Simulation summary

compound	functional	remark	result
a single W adatom on two layers of pseudomorphic Nb on Ta(110)	r2SCAN+rVV10	the added element's arrangement is assumed	shortest adatom–Nb bond length at the saddle point of the hop with the lowest activation energy 2.39 angstrom; elevation above the unadsorbed surface's outermost atom at the activated state of the easiest hop 1.74 angstrom; Bader charge in the transition state (TS) of the easiest hop -0.58 e; magnitude of the adatom's Hirshfeld magnetic moment (spin only) at the easiest hop's transition state 0.00 μ_B
a single W adatom on Nb(100)	r2SCAN+rVV10	-	nearest-neighbor Nb distance at the lowest-energy site 2.55 angstrom; height above the topmost atom of the clean surface at the most stable adsorption site 1.50 angstrom; QTAIM (Bader) charge at the minimum-energy site -0.85 e; absolute Hirshfeld spin moment of the adatom at its most stable site 0.00 μ_B